[r2SCAN] SrAg5In [I-4m2], (100) slab, 10.8 Å slab (remark: doubtful): density of states N(E) averaged over approximately E_F ± 0.2 eV = 0.310 states/eV per atom
[r2SCAN] ordered Zr0.75Ti0.25N [I4/mmm]: density of states N(E) averaged over approximately E_F ± 0.2 eV = 0.372 states/eV per atom
[r2SCAN] Zr2Pd2Au [Cmcm], (001) surface, 9.7 Å film: density of states N(E) averaged over approximately E_F ± 0.2 eV = 0.688 states/eV per atom
[LDA] YCuIn [P-62m], (10-10) slab, 12.9 Å slab: density of states N(E) averaged over approximately E_F ± 0.2 eV = 0.721 states/eV per atom
[LDA] Ni5AlSe2 [I4/mmm], ultrathin sheet, 2-layer slab: density of states N(E) averaged over approximately E_F ± 0.2 eV = 0.480 states/eV per atom
[MS0] ScRuCoP2 [I-4m2], (100) slab, 7.6 Å slab: density of states N(E) averaged over approximately E_F ± 0.2 eV = 0.570 states/eV per atom
[BEEF-vdW] Ni2AgIn2, film with its surfaces parallel to the (11-20) planes, about 9 Å thick, with palladium in place of the outermost silver (remark: doubtful): density of states N(E) averaged over approximately E_F ± 0.2 eV = 0.526 states/eV per atom
[HSE06] CoNiCu4 [P3m1]: density of states N(E) averaged over approximately E_F ± 0.2 eV = 0.295 states/eV per atom, electron spin polarization in an energy window around E_F = -25.90 %, highest spin moment of any atom = 2.151 μB
[HISS] Ta3WRu2 [P4/mmm]: density of states N(E) averaged over approximately E_F ± 0.2 eV = 0.372 states/eV per atom
[PBEsol] ScNb2B4 [Immm], (010) slab, 6.7 Å slab: density of states N(E) averaged over approximately E_F ± 0.2 eV = 0.704 states/eV per atom
[r2SCAN] Ta2Mn3Si [P63/mmc], (10-10) slab, 8.3 Å slab: density of states N(E) averaged over approximately E_F ± 0.2 eV = 0.711 states/eV per atom, electron spin polarization in an energy window around E_F = -6.85 %, highest spin moment of any atom = 3.905 μB
[HISS] AgSn5Sb4 [I4/mmm], (100) slab, 6.0 Å slab: density of states N(E) averaged over approximately E_F ± 0.2 eV = 0.283 states/eV per atom